Calculated properties

Compound, Space group, Case, Functional, Result
Cu4Al3, C2/m, "(100) surface, 4.2 Å film", r2SCAN meta-GGA, E_vac − E_F 4.5 eV
trigonal PtS2, "P-3m1, trigonal", "2D sheet, 4 layers", PBE+D3(BJ), average nearest-neighbor distance 2.394 Å; separation of the outermost nuclei along the surface normal 16.61 Å; average layer-to-layer distance 4.719 Å
trigonal ordered Ga0.25Al0.75N, "P3m1, trigonal", "substitutional Ge on the Ga site (Ge(Ga)), 1 in 4", r2SCAN meta-GGA, unit-cell edge length a 3.129 Å; lattice constant c 10.16 Å; average distance from the dopant site to its 4 nearest neighbors 1.988 Å; relative change in mean atomic volume 1.125 %
rocksalt LiBr, "Fm-3m, cubic", "(001) facet, 10.8 Å film", DFT (PBEsol), surface energy 0.1 J m-2